Computed values

MgZnO2 (P3m1)
functional: ensemble Monte Carlo (on r2SCAN's valleys corrected by HSE06)
peak drift velocity vp of electrons: 2.67 10⁷ cm/s
field E at which electron vd reaches 90% of v_max: 340 kV/cm
electron mobility parallel to the electric field (Monte Carlo): 370 cm2/V·s
ensemble-averaged electron energy at a field strength of 300 kV/cm: 0.221 eV
mean electron velocity over the first 50 nm of travel (E = 300 kV/cm): 2.04 10⁷ cm/s
electron drift velocity vd at E = 300 kV/cm: 2.20 10⁷ cm/s

LuFe6Sn6 (P6/mmm)
functional: r2SCAN meta-GGA
cell volume per atom: 17.3 Å^3/atom

SnTeS (P2_1/c)
functional: Boltzmann equation in r2SCAN+rVV10
coherence fraction κC/(κP + κC) at 300 K from r2SCAN BTE calculations: 4.27 %
max/min LTC anisotropy at 300 K (DFT-r2SCAN + BTE): 1.91
minimum principal component of κph(300 K) from the BTE at the r²SCAN level: 0.86 W m⁻¹ K⁻¹
mean relative phonon linewidth at 300 K (BTE, r2SCAN): 1.83 %
mean phonon thermal conductivity κph at 300 K calculated using r2SCAN with van der Waals corrections: 1.18 W m⁻¹ K⁻¹

In3GaP4 (P-43m)
functional: TASK
theoretical TASK band gap indirectness (E_dir − Eg): 0.00 eV

LaCrTeO6 (P-31c)
functional: r2SCAN+U
shear elastic modulus: 60 GPa
Young's modulus: 158 GPa

SmZnSb2 (C222_1)
functional: r2SCAN meta-GGA
cell volume per atom: 26.1 Å^3/atom

Hf3ZrO (P-1), (211) surface
functional: r2SCAN meta-GGA
surface energy γ: 2.16 J m-2

Ac4Ir2I (R-3m)
functional: r2SCAN+D4
formation energy from the elements: -0.95 eV atom⁻¹

Ca3As2P (P-62m)
functional: r2SCAN+rVV10
cell volume per atom: 25.2 Å^3/atom

Mg2GeO4 (C2/m)
functional: a fit to the RPA's screening (on r2SCAN's bands)
inverse screening length: 1.40 Å⁻¹

zircon-type ZrSiO4
functional: r2SCANh
magnetization M: 0.00 μ_B/atom

LaAgTe2 (P21/c), (110) surface
functional: r2SCAN meta-GGA
surface energy γ: 0.42 J m-2